DFT results

| crystal | case | theory | remark | result |
|---|---|---|---|---|
| low-density amorphous SiO₂ | one HCl molecule, at the TS, bottleneck of one cell, ring = 9 Si + 9 O, d(bottleneck center–nearest atom) = 2.72 Å in the unperturbed host, guest–host d_min = 2.71 Å for H···O | r²SCAN+rVV10 | the glass is a bond-switching model; the top is approximate, as no saddle converged | sum of the net Bader charges of the molecule's atoms 0.02 e; guest molecule bond length 1.280 Å; largest atomic displacement u_max (glass atoms only) 0.24 Å; host strain energy 0.07 eV |
| porous OSG (SiCOH) with CH3/Si = 2/3 (Si₂₇C₁₈O₄₅H₅₄ cell) | one CO2 molecule, static geometry at the minimum-energy site of one simulation cell, centre 2.71 Å from the closest atom of the guest-free glass, closest contact O···H = 2.76 Å | r²SCAN+rVV10 | the glass is a bond-switching model | sum of the net Bader charges of the molecule's atoms -0.03 e; internuclear distance of the longest bond in the molecule 1.169 Å; largest atomic displacement u_max (glass atoms only) 0.91 Å; host strain energy 0.02 eV |